Computed values

At the MACE-MPA-0 (machine-learned potential) level, orthorhombic Nb4MnRu (space group Pmmn, orthorhombic) shows a ΔHf of -0.14 eV/atom.

At the SevenNet-0 (machine-learned potential) level, cubic MgCo2Si (space group Fm-3m, cubic) shows a ΔHf of -0.33 eV/atom.

According to N12, orthorhombic TaGa2O4 (space group Imma, orthorhombic) (remark: doubtful: it includes the strain energy of another functional's geometry) has a ΔHf of -1.67 eV/atom.

According to rev-vdW-DF2, Te3P4 (space group R-3m) has a ΔHf of 0.18 eV/atom.

At the MS0 level, orthorhombic Au6GaBi (space group Pmm2, orthorhombic) (remark: doubtful: it includes the strain energy of another functional's geometry) shows a ΔHf of -0.04 eV/atom.

At the vdW-DF-C09 level, orthorhombic Mo2IrAg2Pt3 (space group Pmm2, orthorhombic) (remark: doubtful: it includes the strain energy of another functional's geometry) shows a ΔHf of 0.01 eV/atom.

According to DFT-HSE06, monoclinic Y2CuAgSe4 (space group C2/m, monoclinic) (C2/m ordering, 0% unlike pairs) has a ΔHf of -1.45 eV/atom.

According to DFT-PBEsol, YMnNi4 (space group F-43m) has a ΔHf of -0.24 eV/atom.

At the DFT-r2SCAN level, tetragonal In2S2Se (space group I4_1md, tetragonal) (remark: doubtful: it includes the strain energy of another functional's geometry) shows a ΔHf of -0.72 eV/atom.

At the DFT-HSE06 level, Cs2RbAsF6 (space group Fm-3m) shows a ΔHf of -2.56 eV/atom.

At the DFT-PBEsol level, hexagonal La6InGa2 (space group P-62m, hexagonal) shows a ΔHf of -0.40 eV/atom.

At the mBEEF level, rhombohedral ordered In0.375Ga0.625As (space group R3m, rhombohedral) (R3m ordering, 38% unlike pairs) (remark: doubtful: it includes the strain energy of another functional's geometry) shows a ΔHf of -0.36 eV/atom.

According to DFT-PBEsol, monoclinic Ag3SbO4 (space group C2/c, monoclinic) (remark: doubtful: two programs disagree under PBEsol) has a ΔHf of -0.57 eV/atom.

According to DFT-HSE06, tetragonal Rb2Sc2Sb2S (space group I4/mmm, tetragonal) (remark: doubtful: it includes the strain energy of another functional's geometry) has a ΔHf of -1.18 eV/atom.

According to AM05, monoclinic Hf2TaTe6 (space group C2/m, monoclinic) (remark: doubtful: it includes the strain energy of another functional's geometry) has a ΔHf of -0.61 eV/atom.

At the rVV10 level, C10H10Br2CdN6O2 (space group P-1) shows a ΔHf of -0.32 eV/atom.

At the DFT (LDA) level, Mg3Cu4Ga (space group I4/mmm) shows a ΔHf of -0.08 eV/atom.

According to r2SCAN+rVV10, Ti3NbSe8 (space group P-3m1) has a ΔHf of -1.22 eV/atom.

According to DFT-PBEsol, tetragonal Sr2RuZnO6 (space group I4/m, tetragonal) has a ΔHf of -1.93 eV/atom.

According to BEEF-vdW, orthorhombic LaAu (space group Pnma, orthorhombic) has a ΔHf of -0.81 eV/atom.

At the MS2 level, tetragonal Cs2SrCdSb2 (space group P-4m2, tetragonal) shows a ΔHf of -0.63 eV/atom.

At the DFT-r2SCAN level, tetragonal CrFe2Pt (space group I-4m2, tetragonal) (remark: doubtful) shows a ΔHf of -0.16 eV/atom.

According to DFT-PBEsol, tetragonal Mn4Fe4Co (space group I4/mmm, tetragonal) has a ΔHf of 0.07 eV/atom.

According to DFT-HSE06, tetragonal CaLaMn4As4 (space group P4/mmm, tetragonal) has a ΔHf of -0.78 eV/atom.